1. Mn2Co4InSn [R-3m]: r²SCAN bulk modulus B 148 GPa